Calculated properties

We ran DD-RSH-CAM on potassium replacing aluminum in ordered In₀.₁₂₅Al₀.₈₇₅N (Cm) (chemically ordered alloy, 2a site, 4 N neighbors, mean bond length 1.91 Å) (remark: this charge state isn't settled) and found that its nearest-neighbor K-N distance (charge state +1) is 2.38 angstrom, its magnitude of the K displacement from its lattice site for defect charge +1 is 0.06 angstrom, its nearest-neighbor K-N distance (charge state -1) is 2.36 angstrom, its magnitude of the K displacement from its lattice site for defect charge -1 is 0.17 angstrom, its nearest-neighbor K-N distance (charge state -2) is 2.40 angstrom and its magnitude of the K displacement from its lattice site for defect charge -2 is 0.14 angstrom.